Calculated properties

formula; space group; functional; remark; energy of mixing from LaCd and LaHg in the Pm-3m structure [meV/atom]
La3Cd2Hg; P-3m1, No. 164; DFT-LDA; doubtful: it includes the strain energy of another functional's geometry; 0.123